{"formula": "GaIn5Y6", "sg": "Cmmm", "case": "(010)-oriented surface, 15.6 Å thin film", "xc": "HSE06 hybrid DFT", "density of electronic states g(E) within roughly 0.2 eV on either side of the Fermi level [states/eV per atom]": 0.503}
{"formula": "SnPb4Se2Te3", "sg": "I4mm", "xc": "r2SCAN meta-GGA", "heat of formation [eV atom⁻¹]": -0.50}
{"formula": "2H-niobium diselenide", "sg": "P63/mmc", "case": "Ti at the Nb position (TiNb), 1 in every 8 substituted", "xc": "HSE06 hybrid DFT", "remark": "doubtful: the cells may be in different spin or electronic states, so their differences needn't come from the stated change", "density of electronic states g(E) within roughly 0.4 eV on either side of the Fermi level [states/eV per atom]": 0.205}
{"formula": "ZnAl", "sg": "P4/mmm", "xc": "r2SCAN meta-GGA", "density of electronic states g(E) within roughly 0.4 eV on either side of the Fermi level [states/eV per atom]": 0.307}
{"formula": "AlMgNO", "sg": "Pca21", "case": "Cu at the Mg position (CuMg), 1 in every 8 substituted", "xc": "DFT-LDA", "net μ_spin per cell [μ_B]": 1, "largest single-site spin moment (m_max) [μ_B]": 0.479}
{"formula": "Hg3S2Se", "sg": "P3m1", "case": "(11-20) surface, 8.4 Å film", "xc": "DFT-LDA", "remark": "doubtful: the cells may differ in a second way, such as a distortion that only some of them made, so their differences needn't come from the stated change", "electron affinity χ [eV]": 5.06}
{"formula": "CrAgRb2Cl6", "sg": "R-3", "case": "Se at the Cl position (SeCl), 1 in every 18 substituted", "xc": "DFT (PBEsol)", "computed energy gap between occupied and unoccupied states [eV]": 0.109}
{"formula": "GaAlMn2Ir2Fe2", "sg": "P-4m2", "xc": "MACE-MPA-0 (machine-learned potential)", "formation energy referenced to the F-43m phases of FeIrMnGa and FeIrMnAl [meV per atom]": 1.614}